Calculated properties

- CsLiCrO4 (space group F-43m, #216), (110)-oriented surface, 14.5 Å thick layer: PBE0 (remark: doubtful) ionization potential (IP) 7.77 eV
- La3YGe2I4 (space group Pm, #6): PBE+D3(BJ) formation energy per atom -1.46 eV per atom
- CsLiBr2 (space group P4/nmm), (100) surface, 15.7 Å film: SCAN ionization potential (IP) 6.26 eV
- HfSiC2 (space group R3m, #160): HSEsol calculated band gap E_g 1.99 eV
- alpha-quartz GeO2 (space group P3221, #154), fluorine atom occupying an oxygen lattice site (F_O), 5.56% F substitution: DFT (PBEsol) unit-cell edge length a 5.059 angstrom, length of lattice vector c 5.739 angstrom, average distance from the dopant site to its 2 nearest neighbors 1.936 angstrom, ΔV/V (per-atom volumes) 2.844 %
- L12 YPt3 (space group Pm-3m, #221), cobalt atom occupying a platinum lattice site (Co_Pt), 1 out of 24: DFT (PBEsol) substitution energy E_sub 1.65 eV
- ordered Sn0.5Ge0.5S2 (space group I41/a, #88), 2D sheet, 2 layers thick: DFT (LDA) calculated band gap E_g 1.08 eV
- GeBi2S2Te2, arsenic atom occupying a sulfur lattice site (As_S) (6-fold site) in a sheet, 1 out of 8: DFT (PBE) (remark: doubtful: the moment doesn't fit the electron count, so bands are partly filled on this k-mesh) net spin magnetic moment per cell 0.775 Bohr magnetons, maximum atom-resolved spin moment 0.106 Bohr magnetons
- LiGe (space group I41/amd, #141), (001)-oriented surface, 5.7 Å thick layer: DFT (PBEsol) E_surf 0.52 J/m^2
- Al4Zr2C5 (space group R-3m, #166), cadmium atom occupying an aluminum lattice site (Cd_Al) (site 2 of 2), 8.33% Cd substitution: DFT (r2SCAN) unit-cell edge length a 3.360 angstrom, length of lattice vector c 41.41 angstrom, average distance from the dopant site to its 4 nearest neighbors 2.281 angstrom, ΔV/V (per-atom volumes) 2.143 %
- ordered Si0.5Ge0.5 (space group P-6m2, #187): DFT (PBE) unit-cell edge length a 3.949 angstrom, length of lattice vector c 13.03 angstrom
- GaAlPN (space group Pmm2, #25): DFT (PBEsol) (remark: doubtful) DOS within ~0.4 eV of E_F 0.057 states/eV per atom
- ZrSi2-type HfSi2, (001)-oriented surface, 9.1 Å thick layer: PW91 calculated band gap E_g 0.00 eV; vs experiment: bulk HfSi2 (Cmcm): band gap 0 eV (metallic, no gap)
- GaSb-I: LAK average volume per atom 30.6 Å³/atom
- MoSeTe (space group P-6m2, #187), neutral antisite selenium on the molybdenum sublattice (Se_Mo) (next to 6 Se), periodic cell with 24 atoms: r2SCAN+rVV10 (remark: doubtful) net spin magnetic moment per cell 0.222 Bohr magnetons, maximum atom-resolved spin moment 0.097 Bohr magnetons
- Ga3Al3AsSb5 (space group P1, #1), neutral antisite arsenic on the antimony sublattice (As_Sb) (site 3 of 5), pure-element reservoirs, 24-atom supercell: PET-OMat-S (machine-learned potential) E_form -0.48 eV
- AgLi5AlSn (space group R3m, #160), indium atom occupying a silver lattice site (In_Ag), 1 out of 4: PET-OMAD-S (machine-learned potential) substitution energy E_sub 0.03 eV
- ZrSc3B2C4 (space group Amm2, #38): PET-OMAD-S (machine-learned potential) formation energy per atom -0.66 eV per atom
- Bi2Sb4Se2Te7 (space group P1, #1): PBE+D3(BJ) unit-cell edge length a 4.254 angstrom, cell parameter along the b axis 10.20 angstrom, length of lattice vector c 11.26 angstrom
- ZrSSe (space group P3m1), sheet, 1 layer: HSE06@PBE EA 4.66 eV
- Ti2N2O (space group Cmc21): hybrid DFT (HSE06) (remark: doubtful: the cells may differ in a second way, such as a distortion that only some of them made, so their differences needn't come from the stated change) calculated band gap E_g 3.18 eV
- Ba4SO3 (space group Pm-3m, #221): MACE-MPA-0 (machine-learned potential) formation energy per atom -2.31 eV per atom
- A-type Y2O3 (space group P-3m1, #164), (11-20)-oriented surface, 11.0 Å thick layer: DFT (PBE) calculated minimum vertical band gap 2.835 eV; vs experiment: bulk Y2O3 (Ia-3): band gap 5.5 eV
- VO2, (100) thin film, ≈11 Å thick, O → S substitution at the outermost O sites: DFT (PBE) net magnetic moment μ 0.33 μB/atom
- ZnSnBi2 (space group R3m, #160), neutral antisite tin on the bismuth sublattice (Sn_Bi) (next to 1 Sn and 3 Zn), periodic cell with 28 atoms: DFT (PBE) average nearest-neighbor outward relaxation at the defect site -0.083 angstrom, maximum atomic displacement in the host lattice 0.085 angstrom
- GaAlGeO5 (space group Pc, #7), neutral aluminum vacancy (V_Al) (5-fold site), periodic cell with 32 atoms: DFT (PBE) average nearest-neighbor outward relaxation at the defect site 0.148 angstrom, maximum atomic displacement in the host lattice 0.539 angstrom
- KC (space group Immm, #71), (100)-oriented surface, 4.7 Å thick layer: PBE+D3 EA 0.70 eV
- monoclinic InGaO3 (space group C2/m), (100) surface, 6.5 Å film: DFT (PBE) ionization potential (IP) 6.74 eV
- MgZnSiO4 (space group Imma): SevenNet-l3i5 (machine-learned potential) formation energy per atom -2.33 eV per atom
- Sc2SeTe2, germanium atom occupying a scandium lattice site (Ge_Sc) (3-fold site) in a sheet, 12.5% Ge substitution: DFT (PBEsol) out-of-plane distance between the outermost atoms 6.750 angstrom, average distance from the dopant site to its 3 nearest neighbors 2.553 angstrom, relative change in area per atom -1.470 %
- Al5CuNi4 (space group C2/m): DFT (PBEsol) average volume per atom 12.8 Å³/atom
- Rb2AgInBr6 (space group Fm-3m, #225): PET-MAD-S 1.6 (machine-learned potential) formation energy per atom -1.44 eV per atom